We ran r2SCAN on monoclinic W5Mo7 (space group P2/m) and found that its bare conduction-electron plasma energy E_p is 7.72 eV, its lowest-energy plasmon is 10.84 eV, its percentage of solar radiation absorbed by an opaque slab is 36 %, its visible light transmittance of a 10 nm film is 15 %, its width of the photon-energy range with hyperbolic dispersion is 0.00 eV and its mean imaginary part of the interband dielectric function from 800 to 2500 nm is 21.
When MgIr2Si (space group Cmcm) is calculated with r2SCAN, the stiffness coefficient c11 is 310 GPa, the stiffness coefficient c12 is 98.4 GPa, the stiffness coefficient c13 is 156 GPa, the stiffness coefficient c22 is 280 GPa, the stiffness coefficient c23 is 185 GPa and the stiffness coefficient c33 is 349 GPa.
We ran r2SCAN on tetragonal ZnAl2S4 (space group I-4) and found that its zinc electric field gradient (V_zz) is 1.14 ×10²¹ V/m², its η of the EFG at Zn is 0.00, its modulus of the zinc nuclear quadrupole coupling e²Qq/h is 3.36 MHz, its frequency of the uppermost Zn NQR line is 1.01 MHz, its sulfur electric field gradient (V_zz) is -7.69 ×10²¹ V/m² and its η of the EFG at S is 0.16.
We ran r2SCAN on hexagonal CrNi7 (space group P-6m2) and found that its interband imaginary permittivity ε″ at 0.5 eV is 98, its interband imaginary permittivity ε″ at 0.75 eV is 77, its interband imaginary permittivity ε″ at 1 eV is 73, its interband imaginary permittivity ε″ at 1.25 eV is 45, its interband imaginary permittivity ε″ at 1.5 eV is 32 and its interband imaginary permittivity ε″ at 2 eV is 21.
When monoclinic Ba4Ag3Te (space group Pm) is calculated with r2SCAN, the E_f is -0.63 eV/atom.
When orthorhombic Sc2Pd3Si4 (space group Cmce) is calculated with r2SCAN, the interband imaginary permittivity ε″ at 0.5 eV is 76, the interband imaginary permittivity ε″ at 0.75 eV is 36, the interband imaginary permittivity ε″ at 1 eV is 30, the interband imaginary permittivity ε″ at 1.25 eV is 30, the interband imaginary permittivity ε″ at 1.5 eV is 26 and the interband imaginary permittivity ε″ at 2 eV is 19.
When orthorhombic NaCoNp2O8 (space group Cmmm) is calculated with r2SCAN, the magnitude of m_s(Co) with SOC is 2.83 Bohr magnetons, the magnitude of m_s(Np) with SOC is 0.88 Bohr magnetons and the net spin moment with SOC is 5.80 μB per formula unit.
We ran r²SCAN+rVV10 on monoclinic Au2P2S6 (space group C2/m) and found that its mean Bader atomic volume of gold is 20.1 Å^3, its mean Bader atomic volume of phosphorus is 10.7 Å^3 and its mean Bader atomic volume of sulfur is 25.9 Å^3.